DFT results

| formula | symmetry | system | method | result |
|---|---|---|---|---|
| Ti$_{3}$Te$_{4}$ | No. 148 | under biaxial strain of -2% in the (0001) plane | r2SCAN | volume per atom 28.3 Å^3/atom |
| Li2SiSe3 | Cmc21 | - | r2SCAN | hole conductivity effective mass (directional harmonic mean) 1.119 m_0; median of the energy distribution of optical transitions 6.519 eV |
| VRuGa | No. 194 | - | PET-OMat-S (machine-learned potential) | volume per atom 13.9 Å^3/atom |
| In$_{6}$GaAs$_{6}$Sb | No. 160 | under biaxial strain of +3.6% in the (0001) plane | HSE06 | calculated band gap 0.00 eV |
| Au$_{3}$Ni$_{4}$In$_{2}$ | No. 12 | - | r2SCAN | volume per atom 14.8 Å^3/atom |
| CuFeBi | P4/nmm | +0.8% uniaxial strain along [001] | r2SCAN | electronic DOS in a window of about ±0.2 eV centered on the Fermi energy 0.405 states/eV per atom; near-E$_{F}$ spin polarization -23.27 %; maximum spin magnetic moment on a single atom 2.962 μ_B; orbital moment of the most magnetic element 0.098 μ_B; strain energy per atom 0.227 meV atom⁻¹; uniaxial stress (tension positive) 0.340 GPa |
| Cu$_{8}$Ti$_{3}$ | No. 12 | - | PBEsol | volume per atom 12.6 Å^3/atom |
| LiCuPb$_{2}$Cl$_{6}$ | No. 146 | - | r2SCAN | absorption edge at α = 10 μm⁻¹ 3.365 eV; reflectance (589 nm) 13.59 %; index of refraction n for 589 nm light 2.168; extinction coefficient at 589 nm 0.000; index of refraction n for 193 nm light 2.208; extinction coefficient at 193 nm 1.612 |